{"compound": "InGaZnO4 (amorphous, low density, 4.75 g/cm³)", "system": "Ga atom (bonded to 4 O at 1.81 to 1.99 Å), defect-free, melt-quenched sample 2", "method": "LAK on r2SCAN geometries", "remark": "such values missed their lab check; a learned potential made the glass", "quadrupole coupling C_Q of ⁷¹Ga [MHz]": 26.8}